Task: estimate the a mean-field microkinetic model on rev-vdW-DF2 (worse than guessing on published processes) result for thermal ALD, film: MoSi2, starting surface: tetragonal MoSi2(112), Si-terminated, pulse sequence: Mo(PF3)6, SiH3N(CH3)2 (doses: 10 Pa for 2 s then 100 Pa for 10 s, with 5 s purges) (remark: this model missed its lab check; saturation is unsure, as dense layers rebuild the surface; no growth of MoSi2, with solid SiC favoured; that may be false, as this functional puts deposition too far uphill).
Answer: net number of Mo atoms deposited per unit area per cycle at 400 °C 0.00 atoms/nm² and net number of Si atoms deposited per unit area per cycle at 400 °C 0.00 atoms/nm²

Q: What does a mean-field microkinetic model on r²SCAN+rVV10//rev-vdW-DF2 (worse than guessing on published processes) give for the thermal ALD process for Mo3Si with Mo(PF3)6 as the first precursor and SiH2I2 as the second reactant on Si-terminated Mo3Si(110) (doses: 10 Pa for 2 s then 100 Pa for 10 s, with 5 s purges) (remark: this model missed its lab check; no growth of Mo3Si; that may be false, as this functional puts deposition too far uphill)?
A: The net number of Mo atoms deposited per unit area per cycle at 400 °C is 0.00 atoms/nm² and the net number of Si atoms deposited per unit area per cycle at 400 °C is 0.00 atoms/nm².

Q: What does a mean-field microkinetic model on r²SCAN+rVV10//rev-vdW-DF2 (worse than guessing on published processes) give for Mo thermal ALD on Mo(110) (precursor: Mo(allyl)Cp(CO)2, reactant: O3) (doses: 10 Pa for 2 s then 100 Pa for 10 s, with 5 s purges) (remark: this model missed its lab check; the precursor already loosens a ligand as it lands; the model has no sink for the precursor's carbon, so any that stays limits growth; saturation is unsure, as dense layers rebuild the surface; self-limited growth, with solid MoO2 favoured)?
A: The net number of Mo atoms deposited per unit area per cycle at 200 °C is 0.99 atoms/nm², the net number of Mo atoms deposited per unit area per cycle at 300 °C is 1.5 atoms/nm² and the net number of Mo atoms deposited per unit area per cycle at 400 °C is 1.4 atoms/nm².